First-principles data

formula, symmetry, case, theory, refractive index at 589 nm, birefringence at 589 nm
Y₂CdSeS₃, R3̄m, "gap: HSE06, wavelength: 589, thickness: 500", "r2SCAN+D4 with independent particles and HSE06's gap, at 589 nm", 2.55, 0.076